a lone Pt adatom on 1.5% biaxially compressed Ru(0001) was studied in transition-state theory on r²SCAN+rVV10 (remark: not checked against measurements), where its rate per path of hopping in the easiest direction (25 °C) equals 1.4e+08 s⁻¹, its rate per path of hopping in the easiest direction (100 °C) equals 9e+08 s⁻¹, its rate per path of hopping in the easiest direction (250 °C) equals 7.8e+09 s⁻¹ and its rate per path of hopping in the easiest direction (400 °C) equals 2.6e+10 s⁻¹.

Within transition-state theory on r²SCAN+rVV10, a single W adatom on one layer of pseudomorphic Pd on Cu(100) (remark: not checked against measurements; a lower site may have been missed; the adatom is metastable, as it's lower once it enters or rearranges the surface; the adatom is partly embedded, or the surface buckles under it; probably depends on the cell's size; the added element's arrangement is assumed; the prefactor is assumed, and may be tenfold off) is found to have a rate per path of hopping in the easiest direction (25 °C) of 360000 s⁻¹, a rate per path of hopping in the easiest direction (100 °C) of 1.3e+07 s⁻¹, a rate per path of hopping in the easiest direction (250 °C) of 8.2e+08 s⁻¹ and a rate per path of hopping in the easiest direction (400 °C) of 8.8e+09 s⁻¹.

a lone B ad-atom on Pd(111) was studied in transition-state theory on r²SCAN+rVV10 with PBEsol's prefactor (remark: this method missed its lab check on barriers; the slab's magnetism may be an artefact), where its rate per path of hopping in the easiest direction (25 °C) equals 2.8e+06 s⁻¹, its rate per path of hopping in the easiest direction (100 °C) equals 6e+07 s⁻¹, its rate per path of hopping in the easiest direction (250 °C) equals 2e+09 s⁻¹ and its rate per path of hopping in the easiest direction (400 °C) equals 1.4e+10 s⁻¹.

a lone Y ad-atom on Rh(111) was studied in transition-state theory on RPBE with PBEsol's prefactor (remark: the same calculation in r2SCAN+rVV10 missed its lab check on barriers; only a scale, as the barrier is under 3 kT), where its rate per path of hopping in the easiest direction (400 °C) equals 1.1e+11 s⁻¹.

Within transition-state theory on PBEsol with r²SCAN+rVV10's prefactor, a single Mo adatom on 3% biaxially tensile-strained Al(111) (remark: not checked against measurements; functionals disagree on its spin) is found to have a rate per path of hopping in the easiest direction (25 °C) of 26 s⁻¹, a rate per path of hopping in the easiest direction (100 °C) of 5400 s⁻¹, a rate per path of hopping in the easiest direction (250 °C) of 2.4e+06 s⁻¹ and a rate per path of hopping in the easiest direction (400 °C) of 7.2e+07 s⁻¹.

a lone Ag adatom on 1.5% biaxially compressed W(110) was studied in transition-state theory on RPBE with r²SCAN+rVV10's prefactor (remark: not checked against measurements), where its rate per path of hopping in the easiest direction (25 °C) equals 1.3e+09 s⁻¹, its rate per path of hopping in the easiest direction (100 °C) equals 4.6e+09 s⁻¹ and its rate per path of hopping in the easiest direction (250 °C) equals 1.9e+10 s⁻¹.